Calculated properties

PBE+D3 gives the (11-20) surface of Cd2PI (R3m) (slab thickness = 6.5 Å) an ionization energy of 5.17 eV.

HSE06 hybrid DFT predicts that the (010) surface of Sc2Se3 (Pnma) (slab thickness = 3.8 Å) has an ionization energy of 6.84 eV.

DFT (PBE) predicts that a free-standing 2D crystal of GeS has an ionization energy of 5.09 eV.

PBE+D3(BJ) predicts that the (001) surface of B1 KCl (slab thickness = 12.5 Å) has an ionization energy of 6.22 eV. When KCl (Fm-3m) is measured, the ionisation energy is 8.72 eV (photoelectric threshold).